Computed values

compound, symmetry, method, remark, calculated band gap [eV]
hexagonal Nd3CuSnS7, P63, HSE06, 4f levels left out, 2.75
cubic InSn7, P-43m, r²SCAN, -, 0.00
monoclinic Lu2Ag2CdSe5, C2/m, r²SCAN+rVV10, -, 0.85
Sr2AsCl, R-3m, G0W0 with spin-orbit coupling, -, 2.49